{"compound": "NaMgGe", "space_group": "P4/nmm, no. 129", "method": "DFT (PBEsol)", "minimum optical phonon frequency ω_min at the Γ point (imaginary modes negative) [cm⁻¹]": 96.11}
{"compound": "CaPt5", "space_group": "P6/mmm, no. 191", "method": "PW91", "enthalpy of formation [eV per atom]": -0.56}
{"compound": "CaZn2As2", "space_group": "P-3m1, no. 164", "system": "at a pressure of 4 GPa", "method": "WC", "direction-averaged hole mass m_h (harmonic mean) [mₑ]": 0.150}
{"compound": "Fe3Ag", "space_group": "Pm-3m, no. 221", "method": "PW91", "DOS within ~0.4 eV of E_F [states/eV per atom]": 0.983, "spin polarization near E_F [%]": -47.86, "maximum site-projected spin moment [μB]": 2.498}
{"compound": "TiAl2", "space_group": "P-3m1, no. 164", "method": "PET-OMat-S (machine-learned potential)", "enthalpy of formation [eV per atom]": -0.16}
{"compound": "CdCS3", "space_group": "R-3c", "method": "r2SCAN meta-GGA", "theoretical lowest direct band-gap energy E_dir [eV]": 1.668}
{"compound": "YGa2", "space_group": "P6/mmm, no. 191", "method": "DFT (PBE)", "DOS within ~0.2 eV of E_F [states/eV per atom]": 0.416, "mean carrier speed at the Fermi energy [10⁵ m/s]": 6.367}
{"compound": "elpasolite K2NaInF6", "method": "HSE06@PBE", "theoretical E_g [eV]": 7.67}
{"compound": "YAuPb", "space_group": "F-43m, no. 216", "method": "DFT (PBEsol)", "unit-cell edge length a [Å]": 6.736, "theoretical density [g cm⁻³]": 10.72, "average nearest-neighbor distance [Å]": 2.917, "experiment": "a = 6.729 Å (MgAgAs type, X-ray powder diffraction)"}
{"compound": "cubic CdF2", "system": "keeping the CaF2 lattice", "method": "HSE06@PBE", "theoretical E_g [eV]": 5.05, "experiment": "unstrained CdF2 (cubic fluorite, Fm-3m): band gap 8.0 eV"}
{"compound": "rock-salt NaF", "method": "DFT (PBE)", "VRH Poisson's ratio": 0.231, "polycrystalline P-wave velocity [km s⁻¹]": 5.660, "polycrystalline shear wave velocity [km s⁻¹]": 3.347, "Debye characteristic temperature from elastic data [K]": 470.0, "experiment": "Poisson's ratio 0.24 (cubic, polycrystal, 293 K), longitudinal speed of sound 5.66 km/s (cubic, single crystal, 298 K), transverse speed of sound 3.323 km/s (NaCl structure, polycrystal, derived from elastic constants and density, VRH average), Debye temperature 491 K"}
{"compound": "YScAl2N4", "space_group": "R-3m, no. 166", "method": "PET-OMAD-S (machine-learned potential)", "remark": "without LO-TO splitting", "top zone-centre optical mode [cm⁻¹]": 707}
{"compound": "InGa2AlAs4", "space_group": "I-42m, no. 121", "method": "DFT-LDA", "theoretical lowest direct band-gap energy E_dir [eV]": 0.493}
{"compound": "In3BP4", "space_group": "P-43m", "method": "DFT (PBEsol)", "polycrystalline P-wave velocity [km s⁻¹]": 5.392, "polycrystalline shear wave velocity [km s⁻¹]": 2.944, "Debye characteristic temperature from elastic data [K]": 353.5}
{"compound": "zinc-blende BP", "system": "under uniaxial strain of -0.75% in the [111] direction", "method": "DFT (PBEsol)", "polycrystalline P-wave velocity [km s⁻¹]": 11.41, "polycrystalline shear wave velocity [km s⁻¹]": 7.391, "Debye characteristic temperature from elastic data [K]": 1071, "experiment": "unstrained BP (F-43m): Debye temperature 985 K"}
{"compound": "stumpflite (PtSb)", "method": "AM05", "incompressibility [GPa]": 135}